Calculated properties

| Formula | Space group | System | Theory | Result |
|---|---|---|---|---|
| SnAuAg | #139 | uniaxial strain ∥ [110]: +1.5% | MACE-MPA-0 (machine-learned potential) | energy relative to the unstrained cell 0.877 meV/atom; uniaxial stress, positive in tension 0.865 GPa |
| GaTi$_2$C MAX phase | - | [0001], [11$\bar{2}$0] shear strain component = +3.6% | PET-OMAD-S (machine-learned potential) | energy relative to the unstrained cell 5.589 meV/atom; shear stress 3.696 GPa |